Simulation summary

Calculations on ordered Ga0.75Al0.25P (Cm) (-1.5% biaxial strain in the (001) plane) with PBE yield an orientationally averaged effective hole mass (harmonic average) of 0.294 m0, a strain energy Es of 4.649 meV atom⁻¹ and an average in-plane stress (tensile positive) of -2.411 GPa.

With PBE, we obtain for polar orthorhombic ZrO2 (-3.6% biaxial strain in the (100) plane) (remark: doubtful) an orientationally averaged effective hole mass (harmonic average) of 1.645 m0.

With MS2, we obtain for Mg6SeSTe4 (C222) (remark: doubtful) an orientationally averaged effective hole mass (harmonic average) of 0.523 m0.

Calculations on the gallium aluminum nitride Ga5AlN6 (P31m) with LDA yield an orientationally averaged effective hole mass (harmonic average) of 0.446 m0.

With LDA, we obtain for ZnSiN2 (R-3m) an orientationally averaged effective hole mass (harmonic average) of 0.669 m0, a Hill shear modulus of 130.5 GPa, a VRH-averaged elastic modulus E of 336.1 GPa, a C11 of 569.9 GPa and a C12 of 137.4 GPa.

With PBEsol, we obtain for ZrSiC2 (P6_3mc) an orientationally averaged effective hole mass (harmonic average) of 0.203 m0, a Hill shear modulus of 42.47 GPa, a VRH-averaged elastic modulus E of 117.4 GPa, a C11 of 273.1 GPa and a C12 of 97.74 GPa.

With PBE, we obtain for ordered In0.5AlGa0.5O3 (R3) (+2% biaxial strain in the (0001) plane) (remark: doubtful) an orientationally averaged effective hole mass (harmonic average) of 1.879 m0.

Calculations on LiOH (P4/nmm) with LDA yield an orientationally averaged effective hole mass (harmonic average) of 1.667 m0.

With rev-vdW-DF2, we obtain for Sn2Ge2Se3Te (Pm) an orientationally averaged effective hole mass (harmonic average) of 0.242 m0, a Hill shear modulus of 15.74 GPa, a VRH-averaged elastic modulus E of 39.37 GPa and a νH of 0.251.

With PBEsol, we obtain for Hg4Te2SeS (Cm) an orientationally averaged effective hole mass (harmonic average) of 1.193 m0.

With PBE, we obtain for a sheet of In6Se5S (remark: doubtful) an orientationally averaged effective hole mass (harmonic average) of 6.213 m0.

With rev-vdW-DF2, we obtain for W4SSe7 (P3m1) (+2.4% biaxial strain in the (0001) plane, other dimensions held) an orientationally averaged effective hole mass (harmonic average) of 0.949 m0, a strain energy Es of 16.06 meV atom⁻¹ and an average in-plane stress (tensile positive) of 5.148 GPa.

Calculations on Mg3NCl3 (Pm-3m) with PBEsol (remark: doubtful) yield an orientationally averaged effective hole mass (harmonic average) of 0.632 m0.

Calculations on the tantalum niobium oxide TaNbO5 (P2_1/m) (+1.6% biaxial strain in the (001) plane, other dimensions held) with PBEsol yield an orientationally averaged effective hole mass (harmonic average) of 2.296 m0.

With r²SCAN+D3(BJ), we obtain for ordered BiSbS1.5Te1.5 (R3m) (+1% biaxial strain in the (001) plane) an orientationally averaged effective hole mass (harmonic average) of 0.493 m0.

With PBE, we obtain for GeSc2SeTe3 (Imm2) (+4.5% biaxial strain in the (100) plane) an orientationally averaged effective hole mass (harmonic average) of 0.263 m0, a strain energy Es of 30.30 meV atom⁻¹ and an average in-plane stress (tensile positive) of 3.243 GPa.

Calculations on ordered Ge0.5Si0.5O2 (C2) with PBE+D3(BJ) (remark: doubtful) yield an orientationally averaged effective hole mass (harmonic average) of 8.771 m0.

Calculations on ordered W0.5Mo0.5S0.5Se1.5 (P3m1) (+2% uniaxial strain along [11-20]) with LDA yield an orientationally averaged effective hole mass (harmonic average) of 0.766 m0.

Calculations on ordered Mg0.25Zn0.75O (Pmm2) (+1.6% uniaxial strain along [100], other dimensions held) with PBE (remark: doubtful) yield an orientationally averaged effective hole mass (harmonic average) of 0.614 m0.

With r2SCAN, we obtain for Mg4HfSiO8 (C2/m) (at 4 GPa) (remark: doubtful) an orientationally averaged effective hole mass (harmonic average) of 3.225 m0.

With r²SCAN+rVV10, we obtain for the tantalum vanadium oxide TaVO5 (Pm) (at 3 GPa) an orientationally averaged effective hole mass (harmonic average) of 1.870 m0.

Calculations on the indium gallium phosphide In2GaP3 (Imm2) (+1.6% uniaxial strain along [010]) with PBEsol+D3 yield an orientationally averaged effective hole mass (harmonic average) of 0.153 m0, a strain energy Es of 1.783 meV atom⁻¹ and a σ (uniaxial, tension positive) of 1.559 GPa.

Calculations on Ga4PNSb2 (I-4) with PBEsol+D3(BJ) (remark: doubtful) yield an orientationally averaged effective hole mass (harmonic average) of 0.993 m0.

With PBE, we obtain for SnSi2O6 (C222) (at 2.5 GPa) (remark: doubtful) an orientationally averaged effective hole mass (harmonic average) of 1.835 m0.

With r2SCAN, we obtain for ordered Sn0.5Ge0.5N (Ima2) (+1.5% biaxial strain in the (001) plane) an orientationally averaged effective hole mass (harmonic average) of 0.546 m0.

With PBEsol, we obtain for ordered Sn0.25Si0.75O2 (P2/m) (+1.6% biaxial strain in the (001) plane, other dimensions held) an orientationally averaged effective hole mass (harmonic average) of 1.311 m0 and an average in-plane stress (tensile positive) of 9.390 GPa.

With PBE, we obtain for Y3NbO7 (Cmmm) (at 20 GPa) an orientationally averaged effective hole mass (harmonic average) of 1.479 m0.

With PW91, we obtain for Ba2ZrTiO6 (Pmm2) (remark: doubtful) an orientationally averaged effective hole mass (harmonic average) of 1.267 m0.

With LDA, we obtain for La3Ti2N3O4 (I-4m2) (at 4 GPa) an orientationally averaged effective hole mass (harmonic average) of 0.542 m0.

With LDA, we obtain for ordered Mg0.5Zn0.5O (R3m) (+2.4% biaxial strain in the (0001) plane, other dimensions held) (remark: doubtful) an orientationally averaged effective hole mass (harmonic average) of 0.709 m0.

With PBEsol, we obtain for the tungsten chromium oxide WCrO6 (Cmm2) (remark: doubtful) an orientationally averaged effective hole mass (harmonic average) of 1.796 m0.

With PBEsol, we obtain for B6N5P (Cm) (-2% biaxial strain in the (010) plane) an orientationally averaged effective hole mass (harmonic average) of 0.345 m0, a strain energy Es of 15.18 meV atom⁻¹ and an average in-plane stress (tensile positive) of -18.23 GPa.